Calculated properties

According to LDA, the neutral V_Zn defect in tetragonal Mg2CdZnO4 (P4/mmm) (32-atom supercell, referenced to the pure elements) (remark: doubtful: it includes the strain energy of another functional's geometry) has a defect formation enthalpy ΔH_f of 3.44 eV. At the r²SCAN+SOC level, the neutral C_i defect in triclinic Y5CS5 (P-1) (33-atom supercell, referenced to the pure elements) (remark: doubtful: it includes the strain energy of another functional's geometry) shows a defect formation enthalpy ΔH_f of -0.39 eV. At the rVV10 level, the neutral H_i defect in hexagonal BaPtBi (P-6m2) (24-atom supercell, referenced to the pure elements) (remark: doubtful: it includes the strain energy of another functional's geometry) shows a defect formation enthalpy ΔH_f of 0.00 eV. According to r2SCAN, the neutral V_Sr defect in tetragonal Sr2Pd3InGe4 (P-4m2) (30-atom supercell, referenced to the pure elements) has a defect formation enthalpy ΔH_f of 3.78 eV.